Calculated properties

- rhombohedral InSbSeTe2 (R3m): PET-MAD-S 1.6+D3(BJ) (machine-learned potential) Hill-averaged shear modulus GH 15.70 GPa, Hill-averaged Young's modulus 40.80 GPa, elastic stiffness c11 76.94 GPa, elastic stiffness c12 30.32 GPa, elastic stiffness c13 18.90 GPa, elastic stiffness c33 38.34 GPa
- Hg2Zn3S4Se (R3m): PET-OMAD-S (machine-learned potential) Hill-averaged shear modulus GH 22.86 GPa, Hill-averaged Young's modulus 61.38 GPa, elastic stiffness c11 92.58 GPa, elastic stiffness c12 50.41 GPa, elastic stiffness c13 45.76 GPa, elastic stiffness c33 118.0 GPa
- Bi2Sb4Te9 (P-3m1): PET-OMAD-S+D3(BJ) (machine-learned potential) Hill-averaged shear modulus GH 20.08 GPa, Hill-averaged Young's modulus 52.54 GPa, elastic stiffness c11 72.33 GPa, elastic stiffness c12 25.55 GPa, elastic stiffness c13 38.84 GPa, elastic stiffness c33 59.87 GPa
- zinc-blende SiGe (F-43m): SevenNet-l3i5 (machine-learned potential) Hill-averaged shear modulus GH 39.84 GPa, Hill-averaged Young's modulus 102.3 GPa, elastic stiffness c11 122.8 GPa, elastic stiffness c12 57.33 GPa, elastic stiffness c44 45.45 GPa, VRH Poisson's ratio 0.284
- Be2ZnCdO4 (Pm): MACE-MPA-0 (machine-learned potential) Hill-averaged shear modulus GH 62.32 GPa, Hill-averaged Young's modulus 163.0 GPa, Γ-point frequency of the computational cell's topmost phonon branch 823.9 cm-1, excess enthalpy over a mechanical mixture of Pmn21 BeZnO2 and Pmn21 BeCdO2 39.84 meV atom⁻¹
- monoclinic Be2Zn4Te3Se3 (Cm): PET-OMat-S (machine-learned potential) Hill-averaged shear modulus GH 28.85 GPa, Hill-averaged Young's modulus 73.16 GPa, Γ-point frequency of the computational cell's topmost phonon branch 459.2 cm-1, VRH Poisson's ratio 0.268, polycrystalline longitudinal elastic wave velocity vl 4.216 km s⁻¹, polycrystalline transverse sound velocity 2.374 km s⁻¹
- tetragonal CaSnTe2 (P4/mmm): LDA Hill-averaged shear modulus GH 26.32 GPa, Hill-averaged Young's modulus 66.89 GPa, VRH Poisson's ratio 0.271, polycrystalline longitudinal elastic wave velocity vl 3.879 km s⁻¹, polycrystalline transverse sound velocity 2.175 km s⁻¹, θD from elastic constants 229.7 K
- cubic Pd (Fm-3m): PBEsol Hill-averaged shear modulus GH 51.66 GPa, Hill-averaged Young's modulus 143.0 GPa, elastic stiffness c11 243.7 GPa, elastic stiffness c12 186.7 GPa, elastic stiffness c44 76.85 GPa, VRH Poisson's ratio 0.384 [observed: shear modulus = 46 GPa, Young's modulus = 113 GPa (fcc), C11 = 227.1 GPa (single crystal, 300 K), C12 = 176 GPa (fcc, 298 K), C44 = 71.73 GPa (cubic, single crystal, 300 K), Poisson's ratio = 0.39 (fcc, 298 K, annealed)]
- Bi2InSbTe4Se2 (Cm): PET-OMat-S+D3(BJ) (machine-learned potential) Hill-averaged shear modulus GH 17.01 GPa, Hill-averaged Young's modulus 44.14 GPa, Γ-point frequency of the computational cell's topmost phonon branch 168.6 cm-1, excess enthalpy over a mechanical mixture of Cm Bi2InSbTe6 and Cm Bi2InSbSe6 3.796 meV atom⁻¹, VRH Poisson's ratio 0.297, polycrystalline longitudinal elastic wave velocity vl 2.858 km s⁻¹
- orthorhombic Sn2SiGeO8 (Immm): SevenNet-0 (machine-learned potential) Hill-averaged shear modulus GH 107.0 GPa, Hill-averaged Young's modulus 275.2 GPa, Γ-point frequency of the computational cell's topmost phonon branch 786.8 cm-1, excess enthalpy over a mechanical mixture of Cmmm SnSiO4 and Cmmm SnGeO4 4.600 meV atom⁻¹, VRH Poisson's ratio 0.286, polycrystalline longitudinal elastic wave velocity vl 7.695 km s⁻¹
- rhombohedral Sn2S3Se (R-3m): PET-OMAD-S+D3(BJ) (machine-learned potential) Hill-averaged shear modulus GH 30.30 GPa, Hill-averaged Young's modulus 74.36 GPa, elastic stiffness c11 89.36 GPa, elastic stiffness c12 25.10 GPa, elastic stiffness c13 20.62 GPa, elastic stiffness c33 97.43 GPa
- orthorhombic Be2ZnCdSe3Te (Pmm2): SevenNet-l3i5 (machine-learned potential) Hill-averaged shear modulus GH 23.50 GPa, Hill-averaged Young's modulus 61.60 GPa, Γ-point frequency of the computational cell's topmost phonon branch 480.4 cm-1, excess enthalpy over a mechanical mixture of Pmm2 Be2Cd2Se3Te and Pmm2 Be2Zn2Se3Te 8.930 meV atom⁻¹, VRH Poisson's ratio 0.311, polycrystalline longitudinal elastic wave velocity vl 4.132 km s⁻¹
- HfTiSi4 (Amm2): PET-OMAD-S (machine-learned potential) Hill-averaged shear modulus GH 94.17 GPa, Hill-averaged Young's modulus 228.5 GPa
- HfTaSi (Amm2): PET-OMat-S (machine-learned potential) Hill-averaged shear modulus GH 60.23 GPa, Hill-averaged Young's modulus 160.0 GPa
- trigonal Cd2HgSeTe2 (P3m1): PBEsol Hill-averaged shear modulus GH 14.21 GPa, Hill-averaged Young's modulus 38.54 GPa, elastic stiffness c11 67.89 GPa, elastic stiffness c12 35.41 GPa, elastic stiffness c13 30.72 GPa
- tetragonal CoNi4Al5 (P4/mmm): MEAM (force field) Hill-averaged shear modulus GH 78.26 GPa, Hill-averaged Young's modulus 201.5 GPa, elastic stiffness c11 232.4 GPa, elastic stiffness c12 81.01 GPa, elastic stiffness c13 149.8 GPa, elastic stiffness c33 208.7 GPa
- BaSrZrRuO6 (Cm): MACE-MPA-0 (machine-learned potential) Hill-averaged shear modulus GH 59.28 GPa, Hill-averaged Young's modulus 153.6 GPa, Γ-point frequency of the computational cell's topmost phonon branch 620.1 cm-1, excess enthalpy over a mechanical mixture of C2/m Ba2ZrRuO6 and C2/m Sr2ZrRuO6 7.684 meV atom⁻¹, VRH Poisson's ratio 0.296, polycrystalline longitudinal elastic wave velocity vl 5.796 km s⁻¹
- tetragonal Sc2PBrCl2 (P4/mmm): PBE Hill-averaged shear modulus GH 34.23 GPa, Hill-averaged Young's modulus 86.04 GPa, elastic stiffness c11 131.7 GPa, elastic stiffness c12 22.58 GPa, elastic stiffness c13 12.09 GPa, elastic stiffness c33 176.3 GPa
- Ti2NbN3 (Pmmm): PET-OMat-S (machine-learned potential) Hill-averaged shear modulus GH 138.1 GPa, Hill-averaged Young's modulus 354.8 GPa, VRH Poisson's ratio 0.284
- In2Al8P5Sb2As3 (Cm): MACE-MPA-0 (machine-learned potential) Hill-averaged shear modulus GH 32.27 GPa, Hill-averaged Young's modulus 84.53 GPa, Γ-point frequency of the computational cell's topmost phonon branch 408.4 cm-1, excess enthalpy over a mechanical mixture of Cm In2Al8P5Sb5 and Cm In2Al8P5As5 4.939 meV atom⁻¹, VRH Poisson's ratio 0.310, empirical-model Hv 4.873 GPa
- hexagonal WMo2C3 (P-6m2): MACE-MPA-0 (machine-learned potential) Hill-averaged shear modulus GH 181.1 GPa, Hill-averaged Young's modulus 473.0 GPa, elastic stiffness c11 640.1 GPa, elastic stiffness c12 248.5 GPa, elastic stiffness c13 268.7 GPa, elastic stiffness c33 832.9 GPa
- cubic Si3C5 (P-43m): LDA Hill-averaged shear modulus GH 227.2 GPa, Hill-averaged Young's modulus 526.1 GPa, mixing enthalpy (reference states: Si and C, both in space group Fd-3m) 142.2 meV atom⁻¹, VRH Poisson's ratio 0.158, empirical-model Hv 34.30 GPa, polycrystalline longitudinal elastic wave velocity vl 13.01 km s⁻¹
- monoclinic MnCoSb4 (P2/m): SevenNet-l3i5 (machine-learned potential) Hill-averaged shear modulus GH 25.46 GPa, Hill-averaged Young's modulus 66.57 GPa
- cubic WC (Fm-3m): PET-MAD-S 1.6 (machine-learned potential) Hill-averaged shear modulus GH 125.2 GPa, Hill-averaged Young's modulus 334.1 GPa, elastic stiffness c11 726.1 GPa, elastic stiffness c12 143.2 GPa, elastic stiffness c44 65.21 GPa [observed: WC (P-6m2): Young's modulus = 720 GPa (298 K); WC (δ-WC, hexagonal, P-6m2): shear modulus = 274 GPa]